Cleavage through a sheet of Ge on Cu sites in the (100) plane of Cu [Fm-3m] (3.92 Ge per nm² or 1 per 4 primitive cells of the plane, neutral cell, cut between atomic planes 1.79 Å apart) was studied in DFT-r2SCAN (remark: this method missed its lab check), where its change in relaxed work of separation per Ge atom (bulk-to-surface segregation energy, negative if embrittling) equals -0.77 eV and its relative change in relaxed cleavage energy compared with the pristine crystal equals -13.8 %.